Simulation summary

HSEsol gives a neutral Nb-on-Ta antisite in TaNb2Mo3 (space group Pmma) (24-atom cell) an electronic density of states near the Fermi level (within about 0.4 eV) of 0.631 states/eV per atom. HSE predicts that Pt13Ag3 (space group Amm2) has an electronic density of states near the Fermi level (within about 0.4 eV) of 0.854 states/eV per atom. GGA-PBEsol predicts that substitutional Mg on the Sc site (Mg_Sc) in orthorhombic ScGaAlN3 (space group Cmc2_1) (1 out of 4) (remark: doubtful) has a ΔE_sub of 3.4 eV. GGA-PBEsol predicts that the (100) surface of HfTi2Si2 (space group P4/mbm) (10.3 Å film) has a vacuum work function of 3.9 eV. MS2 predicts that a neutral H interstitial defect (H_i) in trigonal KCdSbCl6 (space group P312) (27 atoms per supercell) has a calculated HOMO-LUMO energy gap ΔEHL of 1.207 eV. r²SCAN predicts that Si substituting for Al (site 3 of 5) in InAl5As2Sb4 (space group P3m1) (1 in 20) (remark: doubtful: the moment doesn't fit the electron count, so bands are partly filled on this k-mesh) has a total magnetic moment per cell of 0.778 μ_B and a largest atomic spin magnetic moment of 0.139 μ_B. HSE predicts that the (100) surface of tetragonal iron digermanide (space group I4/mcm) (d_slab = 8.7 Å) (remark: doubtful: it includes the strain energy of another functional's geometry) has a surface energy of 1.3 J/m². r²SCAN gives a neutral S-site vacancy (V_S) in tetragonal Cs2Lu2Bi2S (space group I4/mmm) (35 atoms per supercell) an electronic density of states near the Fermi level (within about 0.4 eV) of 0.307 states/eV per atom. TASK predicts that NaGaGeS4 (space group I-4) has a calculated width of the largest electronic gap close to EF of 3.993 eV and a calculated HOMO-LUMO energy gap ΔEHL of 3.993 eV. GGA-PBEsol gives a neutral Cu-on-S antisite (next to 3 Cr and 1 Cu) in CuZnCr4S8 (space group F222) (28-atom cell) an electronic density of states near the Fermi level (within about 0.4 eV) of 0.247 states/eV per atom, a spin polarisation of the electronic states near the Fermi level of 83.48 %, a total magnetic moment per cell of 22.97 μ_B and a largest atomic spin magnetic moment of 2.705 μ_B. HSE gives trigonal Ga2AlAs3 (space group P3m1) a calculated width of the largest electronic gap close to EF of 1.696 eV and a calculated HOMO-LUMO energy gap ΔEHL of 1.696 eV. HSE gives a (11-20) film of Li2TlAsI6 (about 11 Å thick (on the ordered crystal's own axes)) a calculated smallest direct gap of 2.327 eV. DFT-LDA gives substitutional Bi on the Co site (Bi_Co) in tetragonal cobalt distannide (space group I4/mcm) (1 out of 8) (remark: doubtful: it includes the strain energy of another functional's geometry) a ΔE_sub of 3.0 eV. r2SCAN+SOC gives the (101) surface of tetragonal ordered Ba1.5Ca0.5Mg (space group P4/mmm) (d_slab = 8.2 Å) an electronic density of states near the Fermi level (within about 0.2 eV) of 1.119 states/eV per atom. HSE gives the (10-10) surface of wurtzite indium nitride (space group P6_3mc) (d_slab = 12.3 Å) a calculated smallest direct gap of 0.872 eV. In the lab, bulk InN (wurtzite, P63mc) shows a band gap of 0.7 eV (298 K, approximate). HSE predicts that the (110) surface of monoclinic TiNbSi4 (space group C2/m) (d_slab = 10.2 Å) has an electronic density of states near the Fermi level (within about 0.2 eV) of 0.284 states/eV per atom. r2SCAN+rVV10 predicts that a neutral S-site vacancy (V_S) (site 2 of 2) in rhombohedral ordered PbS0.75Se0.25 (space group R-3m) (32 atoms per supercell, pure elements as reference) has a defect formation enthalpy ΔHf of 2.7 eV. r2SCAN+SOC predicts that a neutral Pt-site vacancy (V_Pt) (next to 11 Pt and 1 Te) in tetragonal Pt8Te (space group I4/mmm) (27 atoms per supercell) has an electronic density of states near the Fermi level (within about 0.4 eV) of 0.910 states/eV per atom. HSE predicts that monoclinic Ag2HgSnSTe3 (space group Cm) has a calculated electronic band gap of 0.5 eV. PET-MAD-S 1.6 (machine-learned potential) predicts that tetragonal ordered Pd4Se0.5S0.5 (space group P-4) has a GH of 38.50 GPa, a modulus of elasticity (Hill average) of 105.9 GPa, a maximum zone-centre vibrational frequency of the computational cell of 266.0 cm-1, an energy of mixing ΔE_mix (reference states: Pd4Se and Pd4S, both in space group P-421c) of -0.089 meV per atom, a VRH Poisson's ratio of 0.375 and a longitudinal wave velocity of the polycrystalline aggregate of 4.315 km s⁻¹. r2SCAN+rVV10 gives the (110) surface of tetragonal YScRuAg (space group P4mm) (d_slab = 9.3 Å) (remark: doubtful: it includes the strain energy of another functional's geometry) a surface energy of 1.6 J/m². r²SCAN predicts that the (010) surface of monoclinic Zr2CoS4 (space group Cm) (d_slab = 7.2 Å) has a total magnetic moment per atom of 0.1 μB per atom. HSE gives the (11-20) surface of Hf4C2AsTe (space group P-6m2) (5.1 Å film) an electronic density of states near the Fermi level (within about 0.2 eV) of 0.477 states/eV per atom. r²SCAN gives the (100) surface of tetragonal LaRhGa (space group P4/nmm) (d_slab = 6.4 Å) a calculated electronic band gap of 0.0 eV.